Calculated properties

TiSi2 (Cmcm), dissolved Ga, rich limits set by the pure elements or spontaneous vacancies, ignoring other compounds by RPBE on r²SCAN geometries (remark: not checked against measurements) => equilibrium activation energy of diffusion as an interstitial, from its most stable site (Ti-rich) 5.78 eV, equilibrium activation energy of diffusion as an interstitial, from its most stable site (Si-rich) 5.09 eV
Nb (No. 229), lithium impurity atoms dissolved by r2SCAN (remark: this method missed its lab check; this route is in doubt) => equilibrium activation energy of diffusion as an interstitial, from its most stable site 1.95 eV
Ni3Si (Pm-3m), dissolved Os, rich limits set by the pure elements or spontaneous vacancies, ignoring other compounds by PBEsol on r²SCAN geometries (remark: not checked against measurements; this route is in doubt) => equilibrium activation energy of diffusion as an interstitial, from its most stable site (Ni-rich) 4.90 eV, equilibrium activation energy of diffusion as an interstitial, from its most stable site (Si-rich) 5.46 eV
Ni2Si (Pnma), dissolved Na, rich limits set by the pure elements or spontaneous vacancies, ignoring other compounds by optB86b-vdW on r²SCAN geometries (remark: not checked against measurements; the whole cell distorts, so it may depend on the cell's size; this route is in doubt) => equilibrium activation energy of diffusion as an interstitial, from its most stable site (Ni-rich) 5.01 eV, equilibrium activation energy of diffusion as an interstitial, from its most stable site (Si-rich) 4.55 eV
RhSi (Pnma), dissolved Li, rich limits set by the pure elements or spontaneous vacancies, ignoring other compounds by optB86b-vdW on r²SCAN geometries (remark: not checked against measurements) => equilibrium activation energy of diffusion as an interstitial, from its most stable site (Rh-rich) 2.16 eV, equilibrium activation energy of diffusion as an interstitial, from its most stable site (Si-rich) 2.25 eV
RuSi (Pm-3m), dissolved Pt, rich limits set by the pure elements or spontaneous vacancies, ignoring other compounds by r2SCAN (remark: not checked against measurements) => equilibrium activation energy of diffusion as an interstitial, from its most stable site (Ru-rich) 7.92 eV, equilibrium activation energy of diffusion as an interstitial, from its most stable site (Si-rich) 8.19 eV
ZrC (No. 225), gold impurity atoms dissolved, rich limits from the elemental reference phases or the onset of spontaneous vacancy formation, neglecting secondary compound phases by r2SCAN (remark: not checked against measurements) => equilibrium activation energy of diffusion as an interstitial, from its most stable site (Zr-rich) 7.18 eV, equilibrium activation energy of diffusion as an interstitial, from its most stable site (C-rich) 6.03 eV
TaC (Fm-3m), dissolved In, rich limits set by the pure elements or spontaneous vacancies, ignoring other compounds by RPBE on r²SCAN geometries (remark: not checked against measurements) => equilibrium activation energy of diffusion as an interstitial, from its most stable site (Ta-rich) 11.65 eV, equilibrium activation energy of diffusion as an interstitial, from its most stable site (C-rich) 12.06 eV
ZrSi₂ (No. 63), manganese impurity atoms dissolved, rich limits from the elemental reference phases or the onset of spontaneous vacancy formation, neglecting secondary compound phases by RPBE on r²SCAN geometries (remark: not checked against measurements) => equilibrium activation energy of diffusion as an interstitial, from its most stable site (Zr-rich) 3.65 eV, equilibrium activation energy of diffusion as an interstitial, from its most stable site (Si-rich) 3.65 eV
MoP (No. 187), rhenium impurity atoms dissolved, rich limits from the elemental reference phases or the onset of spontaneous vacancy formation, neglecting secondary compound phases by PBEsol on r²SCAN geometries (remark: not checked against measurements) => equilibrium activation energy of diffusion as an interstitial, from its most stable site (Mo-rich) 7.47 eV, equilibrium activation energy of diffusion as an interstitial, from its most stable site (P-rich) 9.00 eV
MoN (No. 62), platinum impurity atoms dissolved, rich limits from the elemental reference phases or the onset of spontaneous vacancy formation, neglecting secondary compound phases by PBEsol on r²SCAN geometries (remark: not checked against measurements; the perfect host can distort, which makes this less sure; this route is in doubt) => equilibrium activation energy of diffusion as an interstitial, from its most stable site (Mo-rich) 7.00 eV, equilibrium activation energy of diffusion as an interstitial, from its most stable site (N-rich) 8.07 eV
Nb₄N₃ (No. 139), iron impurity atoms dissolved, rich limits from the elemental reference phases or the onset of spontaneous vacancy formation, neglecting secondary compound phases by optB86b-vdW on r²SCAN geometries (remark: not checked against measurements) => equilibrium activation energy of diffusion as an interstitial, from its most stable site (Nb-rich) 3.77 eV, equilibrium activation energy of diffusion as an interstitial, from its most stable site (N-rich) 5.78 eV